ZrTe2O8 [P2], temperature: 700, phases: crystal
functional: DFT (r2SCAN)
volume of the crystal at 700 K, by ab initio dynamics: 13.10 Å³ per atom

Na2AgSb [Cmcm], temperature: 700, phases: crystal
functional: r²SCAN+rVV10
volume of the crystal at 700 K, by ab initio dynamics: 27.36 Å³ per atom